First-principles data

Crystal & Space group & Case & Method & Remark & Result \\
\hline
orthorhombic Pd$_3$Au$_4$(010) slab & Immm & 5.9 Å slab & EAM (force field) & - & surface energy 1.3 J/m2 \\
triclinic Ca$_5$Pd$_2$ & P$\bar{1}$ & Zr$_\text{Ca}$ (4-fold site), 1 out of 20 & MACE-MPA-0 (machine-learned potential) & - & substitution energy 0.8 eV \\
monoclinic MnGa$_2$O$_4$ & C2/m & - & HSE06 & not the ground state & volume 11 Å³/atom \\
orthorhombic SrI$_2$ & Pbca & Te$_\text{I}$ (3-fold site), 1 out of 16 & HSE06 & doubtful: two programs disagree under PBEsol & largest spin moment on one atom 0.702 μB \\
CdAl4SbAsP2Se & Pm & - & r²SCAN+D3(BJ) & doubtful: it includes the strain energy of another functional's geometry & formation energy -0.6 eV/atom \\
orthorhombic HfTi$_2$Se & Cmcm & - & HISS & - & density of states within about 0.2 eV of the Fermi level 0.333 states/eV per atom \\
orthorhombic LiRuO$_3$(001) slab & Pnma & 7.5 Å slab & PBEsol & - & work function 5.7 eV \\
hexagonal Ca$_2$Pd(10$\bar{1}$0) slab & P$\bar{6}$2m & 6.8 Å slab & r2SCAN & - & mean distance to the nearest neighbour 2.847 Å; distance between the film's outermost nuclei 5.745 Å; shortest distance between two atoms 2.788 Å \\